Simulation summary

r²SCAN+rVV10 gives a shorted capacitor of wurtzite AlN (0001) between Al(111) electrodes (8 cation planes thick, fcc Al strained to fit the film, abrupt single-domain model, polarized from bottom to top, with one N vacancy in the layer of cation plane 4 from the bottom, one per 58 Å², neutral cell, planes counted from the interface that the polarization points away from) (remark: not checked against measurements; an electrode reconstructed) a plane-resolved DOS at E = E_F in cation plane no. 7 of 0.0043 per eV per cation and a plane-resolved DOS at E = E_F in cation plane no. 8 of 0.035 per eV per cation.
r²SCAN+rVV10 predicts that a wurtzite Al0.67Sc0.33N(0001) film sandwiched between Ti-terminated TiN(111) electrodes under short-circuit conditions (8 cation planes thick, ordered alloy with zigzag chains of the rarer cation, rock-salt TiN strained to fit the film, abrupt single-domain model, polarized from bottom to top, with one N moved from the film's outermost layer into the electrode at the bottom interface, one per 55 Å², neutral cell, planes counted from the interface that the polarization points away from) (remark: not checked against measurements; the electrode is strained by up to 5.6%) has a plane-resolved DOS at E = E_F in cation plane no. 7 of 0.0068 per eV per cation and a plane-resolved DOS at E = E_F in cation plane no. 8 of 0.026 per eV per cation.
r²SCAN+rVV10 predicts that a short-circuited MIM structure (insulator: wurtzite ZnO(0001), electrodes: CoAl(110)) (8 cation planes thick, CsCl-type CoAl strained to fit the film, single domain, planes counted from the interface that the polarization points away from) (remark: not checked against measurements; an interface reacted) has a plane-resolved DOS at E = E_F in cation plane no. 7 of 0.010 per eV per cation and a plane-resolved DOS at E = E_F in cation plane no. 8 of 0.047 per eV per cation.
r²SCAN+rVV10 predicts that tetragonal-phase (P4mm) KNbO3(001) with NbO2-terminated SrNbO3(001) top and bottom contacts shorted together (17 cation planes thick, ending in KO, cubic perovskite SrNbO3 strained to fit the film, started as one domain, polarity named as it started, planes counted from the interface that the polarization points away from) (remark: not checked against measurements; the film split into two opposed domains, so its polarization and field are only means) has a plane-resolved DOS at E = E_F in cation plane no. 7 of 0.0072 per eV per cation, a plane-resolved DOS at E = E_F in cation plane no. 8 of 0.70 per eV per cation, a plane-resolved DOS at E = E_F in cation plane no. 9 of 0.011 per eV per cation, a plane-resolved DOS at E = E_F in cation plane no. 10 of 0.97 per eV per cation, a plane-resolved DOS at E = E_F in cation plane no. 11 of 0.012 per eV per cation and a plane-resolved DOS at E = E_F in cation plane no. 12 of 0.79 per eV per cation.
r²SCAN+rVV10 predicts that an MFM capacitor at 0 V (ferroelectric: tetragonal P4mm BaTiO3 (001), both electrodes: Pt (001)) (17 cation planes thick, ending in TiO2, fcc Pt strained to fit the film, abrupt single-domain model, with Al in place of all the outermost cations at its top interface, polarized toward the top interface, reached by spontaneous reversal from the opposite polarity, planes counted from the interface that the polarization points away from) (remark: not checked against measurements) has a plane-resolved DOS at E = E_F in cation plane no. 7 of 0.00053 per eV per cation, a plane-resolved DOS at E = E_F in cation plane no. 8 of 1.7e-05 per eV per cation, a plane-resolved DOS at E = E_F in cation plane no. 9 of 0.0020 per eV per cation, a plane-resolved DOS at E = E_F in cation plane no. 10 of 7.6e-05 per eV per cation, a plane-resolved DOS at E = E_F in cation plane no. 11 of 0.0095 per eV per cation and a plane-resolved DOS at E = E_F in cation plane no. 12 of 0.00030 per eV per cation.
r²SCAN+rVV10 predicts that a w-AlN(0001) capacitor (Ni(001) electrodes, shorted, V = 0) (8 cation planes thick, fcc Ni strained to fit the film, abrupt single-domain model, planes counted from the interface that the polarization points away from) (remark: not checked against measurements; the electrode is strained by up to 5.8%) has a plane-resolved DOS at E = E_F in cation plane no. 7 of 0.0045 per eV per cation and a plane-resolved DOS at E = E_F in cation plane no. 8 of 0.014 per eV per cation.
r²SCAN+rVV10 gives tetragonal-phase (P4mm) PbTiO3(001) with NbO2-terminated SrNbO3(001) top and bottom contacts shorted together (17 cation planes thick, ending in PbO, cubic perovskite SrNbO3 strained to fit the film, started as one domain, polarity named as it started, planes counted from the interface that the polarization points away from) (remark: not checked against measurements; the film split into two opposed domains, so its polarization and field are only means; the relaxation didn't fully converge) a plane-resolved DOS at E = E_F in cation plane no. 7 of 0.012 per eV per cation, a plane-resolved DOS at E = E_F in cation plane no. 8 of 1.3 per eV per cation, a plane-resolved DOS at E = E_F in cation plane no. 9 of 0.016 per eV per cation, a plane-resolved DOS at E = E_F in cation plane no. 10 of 1.7 per eV per cation, a plane-resolved DOS at E = E_F in cation plane no. 11 of 0.016 per eV per cation and a plane-resolved DOS at E = E_F in cation plane no. 12 of 1.6 per eV per cation.
r²SCAN+rVV10 gives a wurtzite Zn0.67Mg0.33O(0001) film sandwiched between Ta-terminated TaC(111) electrodes under short-circuit conditions (8 cation planes thick, ordered alloy with zigzag chains of the rarer cation, rock-salt TaC strained to fit the film, single domain, planes counted from the interface that the polarization points away from) (remark: not checked against measurements; an interface reacted) a plane-resolved DOS at E = E_F in cation plane no. 7 of 0.0043 per eV per cation and a plane-resolved DOS at E = E_F in cation plane no. 8 of 0.015 per eV per cation.
r²SCAN+rVV10 predicts that a short-circuited TiN(111)/Hf0.5Zr0.5O2(001)/TiN(111) capacitor with a polar Pca2_1 film and N-terminated electrodes (10 cation planes thick, ordered alloy, rock-salt TiN strained to fit the film, abrupt single-domain model, polarization counted from cubic fluorite, planes counted from the interface that the polarization points away from) (remark: not checked against measurements; an electrode reconstructed) has a plane-resolved DOS at E = E_F in cation plane no. 7 of 3.7e-06 per eV per cation, a plane-resolved DOS at E = E_F in cation plane no. 8 of 3.3e-05 per eV per cation, a plane-resolved DOS at E = E_F in cation plane no. 9 of 0.00029 per eV per cation and a plane-resolved DOS at E = E_F in cation plane no. 10 of 0.0040 per eV per cation.
r²SCAN+rVV10 gives a short-circuited TiN(111)/ZrO2(001)/TiN(111) capacitor with a polar Pca2_1 film and Ti-terminated electrodes (8 cation planes thick, rock-salt TiN strained to fit the film, abrupt single-domain model, polarization counted from cubic fluorite, with 1/2 O removed and 1/2 F added for each outermost cation at its top interface, polarized toward the top interface, planes counted from the interface that the polarization points away from) (remark: not checked against measurements) a plane-resolved DOS at E = E_F in cation plane no. 7 of 0.077 per eV per cation and a plane-resolved DOS at E = E_F in cation plane no. 8 of 0.28 per eV per cation.